DD-PBE0 on HSE06 geometries run on GaN, Ti_Ga, charge 0, spin 1/2, about Cs symmetry, nucleus: Ga with 4 N at 1.93 to 1.95 Å, 3.23 Å from the atom with the most spin, mean of 2 alike finished: C_Q(⁶⁹Ga) = 3.05 MHz, local spin population from Voronoi analysis = 0.006 electrons